DFT results

We ran r2SCAN+D4+SOC on a neutral vacancy on the Au sublattice in Au3Bi2KRb2 (R-3m) (32-atom supercell, elemental reference states) (remark: doubtful: it includes the strain energy of another functional's geometry) and found that its energy of formation is 0.45 eV.
We ran PBEsol+D3(BJ) on a neutral vacancy on the P sublattice (site 5 of 7) in Al5GaInP7 (R3m) (42-atom supercell, elemental reference states) (remark: doubtful: it includes the strain energy of another functional's geometry) and found that its energy of formation is 4.16 eV.
When a neutral In-on-Rh antisite in Rh2NiInB (P4/mmm) (30-atom cell, from the pure elements) is calculated with PET-OMAD-S (machine-learned potential), the energy of formation is 2.37 eV.
When a neutral vacancy on the Zn sublattice (6-fold site) in GeO8SnZn4 (C2/m) (28-atom supercell, elemental reference states) is calculated with LDA (remark: doubtful: it includes the strain energy of another functional's geometry), the energy of formation is 5.79 eV.
We ran r2SCAN on a neutral vacancy on the Cs sublattice in elpasolite BiCs2F6Na (Fm-3m) (30-atom supercell, elemental reference states) and found that its energy of formation is 5.53 eV.
We ran SOGGA on a neutral V vacancy (site 3 of 7) in V15Co (Cmmm) (32-atom cell, Co-rich) (remark: doubtful: it includes the strain energy of another functional's geometry) and found that its energy of formation is 2.52 eV.
We ran PET-OMat-S (machine-learned potential) on a neutral Mn-on-Ir antisite defect in Ir3Mn (Pm-3m) (32-atom host supercell, Ir-rich regime) and found that its energy of formation is 0.82 eV.
When a neutral H interstitial in AuCoO2 (P6_3/mmc) (32-atom supercell, elemental reference states) is calculated with HSE06 (remark: doubtful: it includes the strain energy of another functional's geometry), the energy of formation is 1.50 eV.
We ran LDA on a neutral vacancy on the Ir sublattice in IrNi3Y2 (R-3m) (24-atom supercell, elemental reference states) (remark: doubtful: it includes the strain energy of another functional's geometry) and found that its energy of formation is 3.23 eV.
When a neutral vacancy on the Pd sublattice (site 4 of 4) in As4HfPd4TiZr (P1) (33-atom supercell, elemental reference states) is calculated with r2SCAN+SOC (remark: doubtful: it includes the strain energy of another functional's geometry), the energy of formation is 0.92 eV.
When a neutral H interstitial in Ru5V4Zr (P4/mmm) (40-atom supercell, elemental reference states) is calculated with r2SCAN+rVV10, the energy of formation is -0.43 eV.
When a neutral Pt-on-Ga antisite defect (site 1 of 3) in Ca2Ga4InPt3 (P-4m2) (30-atom supercell, elemental reference states) is calculated with r2SCAN+SOC (remark: doubtful: it includes the strain energy of another functional's geometry), the energy of formation is 0.83 eV.
We ran PBEsol on a neutral S-on-Sn antisite in PbSn4S5 (I4) (30-atom cell, from the pure elements) and found that its energy of formation is 1.47 eV.
We ran HSE06 on a neutral Co-on-In antisite defect in CoInNiSb (Pmma) (32-atom supercell, elemental reference states) (remark: doubtful: it includes the strain energy of another functional's geometry) and found that its energy of formation is 0.61 eV.
When a neutral vacancy on the Sb sublattice in Al7As5Sb2 (I-4m2) (28-atom supercell, elemental reference states) is calculated with HSE06 (remark: doubtful: it includes the strain energy of another functional's geometry), the energy of formation is 3.78 eV.
We ran HSE06 on a neutral vacancy on the Mg sublattice in Hf3Mg3Zr (P6_3/m) (28-atom supercell, elemental reference states) (remark: doubtful: it includes the strain energy of another functional's geometry) and found that its energy of formation is 1.85 eV.
We ran SevenNet-0+D3(BJ) (machine-learned potential) on a neutral Cl-on-Co antisite in a sheet of CoCl3 (32-atom cell, Cl-rich) (remark: doubtful) and found that its energy of formation is 0.93 eV.
When a neutral native Se interstitial in Be2SSe4Zn3 (I-4m2) (50-atom supercell, elemental reference states) is calculated with SevenNet-0 (machine-learned potential), the energy of formation is 2.01 eV.
We ran PBEsol on a neutral Ge-on-Sn antisite defect in GeSi4Sn (I-4m2) (30-atom supercell, elemental reference states) and found that its energy of formation is -0.37 eV.
We ran PBEsol on a neutral Te-on-In antisite defect in In2SeTe (R-3m) (28-atom supercell, elemental reference states) and found that its energy of formation is 0.91 eV.
We ran r2SCAN on a neutral Ge-on-Ga antisite defect in Ga3Ge2RuY3 (P31m) (27-atom supercell, elemental reference states) and found that its energy of formation is 0.26 eV.
When a neutral vacancy on the Fe sublattice in BFe2SiY (I4mm) (25-atom supercell, elemental reference states) is calculated with BEEF-vdW (remark: doubtful: it includes the strain energy of another functional's geometry), the energy of formation is 2.10 eV.
We ran r2SCAN+D3(BJ)+SOC on a neutral Pt-on-As antisite defect in AsPt5Y (P4/mmm) (28-atom supercell, elemental reference states) (remark: doubtful: it includes the strain energy of another functional's geometry) and found that its energy of formation is 1.78 eV.
We ran PBEsol on a neutral Sc vacancy (next to 4 Hf, 4 Mg and 4 Sc) in Mg3Sc4Hf (P4/mmm) (32-atom cell, from the pure elements) and found that its energy of formation is 2.11 eV.
We ran r2SCAN on a neutral vacancy on the Ni sublattice (6-fold site) in BCeNi4 (P6/mmm) (36-atom supercell, elemental reference states) and found that its energy of formation is 1.21 eV.
When a neutral Ca-on-Zn antisite defect in CaLaZn (I4mm) (27-atom supercell, elemental reference states) is calculated with optPBE-vdW (remark: doubtful: it includes the strain energy of another functional's geometry), the energy of formation is 1.56 eV.
We ran r2SCAN on a neutral vacancy on the Ga sublattice (site 4 of 5) in Ga7MgSr2 (P-4m2) (30-atom supercell, elemental reference states) and found that its energy of formation is 1.28 eV.
When a neutral vacancy on the Sn sublattice in Ge2NiSnSr (I4mm) (25-atom supercell, elemental reference states) is calculated with HSE06 (remark: doubtful: it includes the strain energy of another functional's geometry), the energy of formation is 1.05 eV.
We ran PET-OMat-S (machine-learned potential) on a neutral vacancy on the Ti sublattice (6-fold site) in InN2Ti3 (P6_3/mmc) (48-atom supercell, elemental reference states) and found that its energy of formation is 3.42 eV.
We ran r2SCAN on a neutral native Ti interstitial in AsC2PTi4 (P-6m2) (32-atom supercell, elemental reference states) and found that its energy of formation is 3.64 eV.
When a neutral native Ge interstitial in Ag2GaGeSr (I4mm) (25-atom supercell, elemental reference states) is calculated with r2SCAN+SOC (remark: doubtful: it includes the strain energy of another functional's geometry), the energy of formation is 1.77 eV.
We ran r2SCAN on a neutral Hf vacancy in HfTiMo2N2 (Pm) (24-atom cell, from the pure elements) and found that its energy of formation is 2.47 eV.